DFT results

| Crystal | Symmetry | Case | Functional | Remark | Result |
|---|---|---|---|---|---|
| tetragonal NZr2(110) surface | #141 | 7.9 Å film | HSE06 | - | density of states within about 0.2 eV of the Fermi energy 0.558 states/eV per atom |
| monoclinic Cl4FeK(001) surface | #14 | 14.6 Å film | r2SCAN | - | surface energy 0.07 J m-2 |
| tetragonal Ga2MnPd3 | #123 | Mn_{Ga}^{0} center, 24-atom cell, from the pure elements | PBEsol | - | formation enthalpy 0.82 eV |
| rhombohedral Al2GaN5Sc2 | #160 | V_{Al}^{0} center (site 1 of 2), 40-atom cell | r2SCAN | doubtful | M_tot per cell 2.969 μB; max. atomic spin moment m_s 0.477 μB |